First-principles data

Within HSE06 ΔSCF, an O atom (bonded to 2 Si at 1.62 to 1.66 Å with an angle of 130°; 3.3 Å from the defect's centre; 0.8 Å into the amorphous SiO2 from the interface) at a Si dangling bond (backed by three Si) (charge 0; spin moment 1 μB; 0.9 Å into the Si from the interface) in a stack of SiO₂/Si(001) under 1.5% biaxial compressive strain (remark: atoms' shifts narrowly missed their lab check; one small model of the interface; the mean of any spin-split line) is found to have a core-level O 1s binding-energy shift (relative to the same atom without the defect) of 0.01 eV. interstitial H in amorphous In-Si oxide (In:Si = 5:1) (charge -1, with H bonded to In at 1.74 Å, and 2.79 Å from the nearest O) was studied in r2SCAN (remark: a learned potential made the glass; this method's wavenumbers just missed their lab check), where its highest harmonic wavenumber of H equals 1675 cm-1 and its Bader charge of H equals -0.36 e. Within r2SCAN, a Ga atom (bonded to 4 O at 1.83 to 1.85 Å) in amorphous Ga2O3 (defect-free, quenched sample 6) (remark: such values missed their lab check; a learned potential made the glass; the sign means little, as η is near 1) is found to have a quadrupole coupling C_Q of ⁷¹Ga of -13.8 MHz and a field-gradient asymmetry η of 0.91. One Ne atom in amorphous phase of GeS₂ (at one cell's bottleneck, in a ring of 9 Ge and 8 S atoms, centred 2.4 Å from the nearest atom of the undisturbed glass, closest contact Ne to S 2.84 Å) was studied in rev-vdW-DF2 on r2SCAN+rVV10 geometries (remark: not checked against measurements; a learned potential made the glass; the top is approximate, as no saddle converged), where its barrier to permeation (highest point of the easiest path through the glass, relative to the free gas) equals 0.31 eV. A pair made of Al substituting for Ga and Fe substituting for Ga (Al_Ga–Fe_Ga) in wurtzite GaN (charge 0, spin 5/2, about C1 symmetry, nucleus: Fe with 4 N at 1.96 to 1.97 Å, part of the defect and with the most spin) was studied in HSE06 (remark: transition-metal guests' couplings missed their lab check; the orbital term is left out, and may be large), where its isotropic ⁵⁷Fe hyperfine coupling a equals -15.5 MHz and its axial ⁵⁷Fe hyperfine coupling b (A∥ = a + 2b) equals 0.04 MHz. A surface Ni atom (bonded to H and 3 Si, and to Si of the adsorbate; 0.2 Å above the adsorbate-free surface's top heavy atom) beside intact adsorbed SiH2 on bare (010) surface of NiSi (space group Pnma, b < a and b < c) (surface coverage 0.89 nm⁻²) was studied in r2SCAN+rVV10 (remark: the thin slab distorts; the surface is metastable, as it has a lower form; at best metastable, as a reacted form is lower; a bond of the surface opens), where its bond length Ni-H equals 1.63 Å, its shortest bond length Ni-Si equals 2.21 Å, its longest bond length Ni-Si equals 2.33 Å and its bond length Ni-Si (to the adsorbate) equals 2.27 Å. Cr substituting for B (Cr_B) in zinc blende BN (charge 0, spin 3/2, about C2v symmetry, nucleus: Cr with 4 N at 1.81 to 1.82 Å, part of the defect and with the most spin) was studied in HSE06 (remark: transition-metal guests' couplings missed their lab check; the orbital term is left out, and may be large), where its isotropic ⁵³Cr hyperfine coupling a equals 16.2 MHz and its axial ⁵³Cr hyperfine coupling b (A∥ = a + 2b) equals 5.28 MHz. As substituting for Se (As_Se) in ordered Mg₀.₅Zn₀.₅Se (space group P-4m2) (chemically ordered alloy) was studied in r2SCAN+rVV10 (remark: the spin is unsure), where its local moment on the As atom (charge 0, in its PAW sphere) equals 0.32 μB. In and Y co-doped wurtzite AlN (4.17% and 4.17% of cation sites, respectively) (zero pressure, single Al₄₄In₂Y₂N₄₈ SQS realization, uniform (no nucleation or domain walls) switching through the layered hexagonal structure) was studied in PBEsol (remark: not checked against measurements), where its switching barrier equals 204.6 meV per formula unit, its energy of the reversed state relative to the start, with the dopants left in place equals 2.3 meV per formula unit and its spontaneous polarization (half the charge switched along c) equals 128.9 μC/cm². Within HSE06 on r2SCAN+rVV10 geometries, antipolar o-ZrO₂ (Pbca) with 6.25% La cation substitution compensated by 1.56% vacancies on the O sublattice (epitaxial constraint: polar phase (111), biaxial strain +3%, orientation of lowest energy for this phase, 1 SQS, Zr₃₀La₂O₆₃) (remark: not checked against measurements) is found to have a theoretical band gap (counting any defect levels) of 5.2 eV. the pre-reactive complex for the protonolysis reaction MoI₄ + H₂O₂ → Mo(OOH)I₃ + HI in the gas phase (spin triplet) was studied in ωB97M-V//ωB97X-D3(BJ) (remark: not checked against measurements), where its enthalpy at 298 K relative to the separated reactants equals -49.6 kJ/mol. Sb impurity at the Σ9 (114)[1-10] symmetric tilt grain boundary in body-centered cubic Mo (solute swapped for a Mo atom 1.9 Å from the plane of the boundary, one per 0.84 nm² of boundary area) was studied in r2SCAN (remark: this method missed its lab check), where its segregation energy from a substitutional site in bulk Mo (negative if bound) equals -0.68 eV. Within r2SCAN, polar orthorhombic (Pca21) Hf0.75Zr0.25O2 with Sr on 3.12% of the cation sites and compensating vacancies on 1.56% of the O sites (stress-free, one quasi-random Hf23Zr8SrO63 cell, lowest unconstrained path found for polarization reversal in 32 formula units) (remark: not checked against measurements) is found to have a switching barrier of 55.5 meV per formula unit. Within LC-ωPBE-D3(BJ)/SMD//B3LYP-D4, the aqueous cleavage of the Ge-Ge bond of Ge(GeH3)(OH)2-GeH3 (a cluster model of germanium) by HF (no further explicit waters, etchant at 1 mol/L, direct path with no adduct) (remark: this method missed its lab check) is found to have a Gibbs energy of the reactant complex relative to the separated reactants (25 °C) of -4.8 kJ/mol, a Gibbs energy of the transition state relative to the separated reactants (Ge-F forms, Ge-Ge breaks and H transfer, 25 °C) of 179.0 kJ/mol and a Gibbs energy of the product complex relative to the separated reactants (25 °C) of -29.1 kJ/mol. The reaction O-H* + WF6 → O-WF5* + HF (first ligand exchange) on hydroxylated monoclinic HfO₂(-111) surface with terminal and bridging OH densities of 2.3 and 2.3 nm⁻², respectively (1.31 nm² supercell) was studied in ωB97M-V//r2SCAN+rVV10 (remark: not checked against measurements; a surface atom is also pulled from its site; other bonds change too), where its reaction energy (from the separated reactants to the separated products) equals -2.36 eV. a rearranged m-ZrO₂(001) slab with HBr adsorbed on the bare surface at an areal density of 11.2 nm⁻² (1.07 nm² supercell) was studied in r2SCAN+rVV10 (remark: a rebuilt layer, which a real surface needn't reach), where its mean Bader charge before the modification (surface Zr bonded to 1 Br of the added atoms) equals 2.61 e, its mean Bader charge after the modification (surface Zr bonded to 1 Br of the added atoms) equals 2.68 e, its mean length of the intact back bonds to O before the modification (surface Zr bonded to 1 Br of the added atoms) equals 2.103 Å and its mean length of the intact back bonds to O after the modification (surface Zr bonded to 1 Br of the added atoms) equals 2.135 Å.